First-principles data

RPBE on r2SCAN geometries gives dissolved Ca in Mo3Si (space group Pm-3n) (rich limits set by the pure elements or spontaneous vacancies, ignoring other compounds) (remark: the same calculation in r2SCAN missed its lab check) an equilibrium activation energy for diffusion by the Mo vacancy mechanism, relative to its most stable site (Mo-rich limit) of 4.40 eV and an equilibrium activation energy for diffusion by the Mo vacancy mechanism, relative to its most stable site (Si-rich limit) of 3.99 eV.
PBEsol on rescaled r2SCAN geometries predicts that He bound to the Si vacancy in tetragonal WSi2 (tungsten disilicide) (space group I4/mmm, no. 139) (He next to 9 Si and 5 W, including the vacancy's formation, He taken from He gas, removed Si referred to the pure element) (remark: not checked against measurements; vacancy energies converge slowly with the cell's size in this crystal) has an energy of solution ΔE_sol (ZPE not included) of 4.08 eV and a heat of solution with the ZPE correction calculated in r2SCAN of 4.18 eV.
rev-vdW-DF2 predicts that SeOF2 in the solid state (molecular crystal, space group Pca21, 4 formula units per primitive cell) (remark: this method missed its lab check on differences between like compounds; the crystal's bond lengths may be wrong, to judge by measurements; this functional's sublimation energies depend on the pseudopotentials) has an electronic sublimation energy (no vibrational corrections) of 66.7 kJ mol⁻¹, a solid-to-gas enthalpy change at 298 K of 62.0 kJ mol⁻¹, a cohesive energy of the crystal relative to unrelaxed molecules of 76.6 kJ mol⁻¹ and a ΔE_intra (crystal conformation → relaxed gas-phase conformation) of -9.9 kJ mol⁻¹.
HSE06+D3(BJ)//r2SCAN+rVV10 predicts that a 2-atom Al cluster on monolayer 1T-HfS2 (unreacted with the surface) (remark: the same calculation in r2SCAN+rVV10 missed its lab check; the program warned about an electronic state) has a heaped or upright form energy, taken relative to the flat-lying form of 0.56 eV.
r2SCAN+rVV10 gives a shorted capacitor of wurtzite AlN (0001) between Pd(001) electrodes (8 cation planes thick, fcc Pd strained to fit the film, abrupt single-domain model, planes counted from the interface that the polarization points away from) (remark: not checked against measurements) an electronic density of states D(E_F) in cation layer 7 of 0.0065 per eV per cation and an electronic density of states D(E_F) in cation layer 8 of 0.011 per eV per cation.
DFT-HSE06 gives a technetium-on-aluminum substitution (Tc_Al) in α-alumina (charge 0, spin 1, about C1 symmetry, nucleus: O with 3 Al at 1.84 to 2.01 Å and 1 Tc at 2.05 Å, 2.05 Å from the atom with the most spin) a ¹⁷O principal hyperfine coupling constant (smallest in magnitude) of 0.88 MHz, an intermediate-magnitude principal value of the ¹⁷O hyperfine tensor of 1.90 MHz, a ¹⁷O HFC principal value A_ii (greatest in magnitude) of -7.25 MHz and a core correction A_1c to the ¹⁷O Fermi-contact hyperfine coupling of 1.13 MHz.
r2SCAN + T-matrix gives a gallium-on-indium substitution (Ga_In) in InP (indium phosphide) (neutral) (remark: not checked against measurements) a lowest frequency of resonant phonon scattering, identified from phase shifts, sharp or broad of 2.9 THz.
PBEsol + harmonic transition-state theory on rescaled r2SCAN geometries and vibrations predicts that interstitial fluorine diffusion in hexagonal NbB2 (niobium diboride) (space group P6/mmm, no. 191) (in the fastest direction, within the (001) plane, under 1 bar each of HF and H2, as if the solution stayed dilute and no compound formed) (remark: not checked against measurements; the real crystal is probably full of vacancies, unlike this ideal one) has a log₁₀ of the permeability Φ (atoms m⁻¹ s⁻¹) at 100 °C of -74.3, a log₁₀ of the permeability Φ (atoms m⁻¹ s⁻¹) at 400 °C of -33.5 and a log₁₀ of the permeability Φ (atoms m⁻¹ s⁻¹) at 800 °C of -14.6.
rev-vdW-DF2 predicts that an ordered monolayer of the carboxylic acid C12H24O3 (R-COOH → RCOO* + ½ H2, R = 11-hydroxyundecyl) on bare RuAl(110) (3.99 molecules per nm², 1 per cell) (remark: not checked against measurements; r2SCAN+rVV10's magnetism here may be an artefact) has a monolayer formation energy per molecule from the uncoated substrate and the vapor (negative values favorable) of -2.22 eV, a ΔE_rxn per unit area (vs uncoated surface + gas, negative if exothermic) of -8.9 eV/nm² and a surface work function prior to functionalisation of 4.97 eV.
DFT-r2SCAN predicts that an O atom (bonded to 2 Ga and 1 Zn; 2.73 Å from the defect) at an O vacancy holding one H (charge +1; as H on metal; the missing O was bonded to 2 Ga and 1 Zn; nearest metals Ga at 1.7 Å, Zn at 2.2 Å, Ga at 2.9 Å, Ga at 3.0 Å and Zn at 3.3 Å) in amorphous In-Ga-Zn-O (In:Ga:Zn = 1:2:1) (remark: such values missed their lab check; a learned potential made the glass; includes a lasting rearrangement of the glass) has a nuclear quadrupole coupling constant C_Q of ¹⁷O of -5.09 MHz and a quadrupole asymmetry parameter η of 0.70.
r2SCAN on HSE06 geometries gives a rhenium-on-silicon substitution (Re_Si) in zinc-blende SiGe (an ordered alloy, charge 0, spin 1/2, about D2d symmetry, nucleus: Si with 4 Ge at 2.40 Å, 7.86 Å from the atom with the most spin, mean of 8 alike) (remark: the isotropic part lacks core polarization) a ²⁹Si isotropic hf coupling (A_xx + A_yy + A_zz)/3 of -1.64 MHz and an A_dip(²⁹Si) (A∥ = A_iso + 2A_dip) of -0.26 MHz.
RPBE on r2SCAN geometries predicts that an Zn atom inserted into amorphous Mo2C (relaxed from the largest voids, mean over sites) (remark: the same calculation in r2SCAN missed its lab check; a learned potential made the glass; single hops understate the barrier to diffusion) has an E_m of the easiest single hop of 1.28 eV and an E_sol(TS) of the lowest-barrier hop, ref. bulk Zn of 3.00 eV.